First-principles data

At the PBE0 level, substitutional yttrium on the hafnium site next to substitutional scandium on the hafnium site in ferroelectric orthorhombic hafnia shows a pairing energy for Sc_{Hf}⁻¹ + Y_{Hf}⁻¹ -> (Sc_{Hf}-Y_{Hf})⁻² (positive means attraction) of -0.13 eV.